formula & theory & electron barrier [eV] \\
\hline
interface between CoAl(110) and Hf-terminated orthorhombic perovskite-structured SrHfO$_{3}$(101) & r²SCAN+rVV10 with HSE06 band edges & 2.89 \\